## rock-salt CTa (Fm-3m, #225), C_{i}⁰, supercell of 32 atoms, under carbon-rich conditions
PBEsol results
E_form: 5.45 eV

## AlIn4P5 (Cm, #8), V_{P}⁰ (site 3 of 5), vs. pure elements, 30 atoms/cell
r2SCAN results
E_form: 2.87 eV

## Hg2SeTe (R3m), neutral Te vacancy, 28-atom cell, from the pure elements
PET-MAD-S 1.6+D3(BJ) (machine-learned potential) results
E_form: 1.37 eV

## HfTe2 (P-3m1, #164), Te_{Hf}⁰, supercell of 27 atoms, under hafnium-rich conditions
MACE-MPA-0 (machine-learned potential) results
remark: doubtful: it includes the strain energy of another functional's geometry
E_form: 4.36 eV

## spinel CdCr2Se4 (Fd-3m), neutral Cr vacancy, 28-atom cell, from the pure elements
PET-OMat-S (machine-learned potential) results
E_form: 2.82 eV

## Zr2S2SeTe, neutral S vacancy (site 2 of 2) in a sheet, 36-atom cell, from the pure elements
r2SCAN results
remark: doubtful: it includes the strain energy of another functional's geometry
E_form: 3.77 eV

## MoN (P31c), neutral Mo vacancy (site 2 of 2), 48-atom cell, N-rich
LDA results
E_form: -0.14 eV

## MoS2Se2Ti (P3m1, #156), V_{Mo}⁰, vs. pure elements, 24 atoms/cell
PBE+D2 results
remark: doubtful: it includes the strain energy of another functional's geometry
E_form: 5.46 eV